First-principles data

crystal & space group & system & functional & remark & formation energy [eV] \\
\hline
tetragonal PdCuAl$_{2}$ & P4/mmm & neutral point defect $\mathrm{V_{Cu}}$, relative to the pure elements, supercell of 32 atoms & SevenNet-0 (machine-learned potential) & doubtful: it relaxed to a cell whose proportions differ from the given one's by over 8% & 0.29 \\